DFT results

Formula & Symmetry & Case & Method & Remark & Result \\
\hline
(101)-oriented Mg$_2$Cu$_6$Na$_4$As$_4$S$_{13}$ surface & I$\bar{4}$2m & - & DFT (r2SCAN) & may be polar & γ$_{surf}$ 0.39 J/m^2 \\
SnMgAs$_2$ & P$\bar{4}$m2 & - & DFT (r2SCAN) & - & enthalpy of formation -0.39 eV atom⁻¹ \\
PdBa$_2$O$_3$ & Immm & ion: Cu, by: interstitial, directions: 1 & a learned potential (on structures that it relaxed and DFT didn't) & - & E$_m$ (Cu_i, lowest-barrier path, MLIP) 0.81 eV \\
ordered Cd$_{0.5}$Zn$_{0.5}$O & Pna2$_1$ & - & hybrid DFT (HSE06) & - & V/N 13.9 Å³ per atom \\